DFT results

formula & symmetry & case & functional & result \\
\hline
Ni$_{5}$Pd$_{3}$Si$_{8}$ & Pm, no. 6 & (010) in-plane biaxial strain of -3% & DFT-PBE & longest distance from Si to its first shell of neighbours 2.731 Å; strain normal to the (010) plane 4.029 % \\
Ni$_{4}$PdPt$_{3}$Si$_{8}$ & Pm, no. 6 & at 10 GPa & DFT-PBEsol & longest distance from Si to its first shell of neighbours 2.778 Å; change in volume -4.702 % \\
ordered Sn$_{0.5}$Si$_{0.5}$O$_{2}$ & P2, no. 3 & (100) in-plane biaxial strain of -1.6% & DFT-PBEsol & longest distance from Si to its first shell of neighbours 1.661 Å; strain normal to the (100) plane 1.092 % \\
ordered NiGe$_{0.5}$Si$_{0.5}$ & P2$_{1}$/m, no. 11 & (001) in-plane biaxial strain of +1.2% & DFT-PBEsol & longest distance from Si to its first shell of neighbours 2.405 Å; strain normal to the (001) plane -1.235 % \\
Ti3NiSi4 & Pm & -3% biaxial strain in the (100) plane & DFT-PBEsol & longest distance from Si to its first shell of neighbours 2.938 Å; strain normal to the (100) plane 2.108 % \\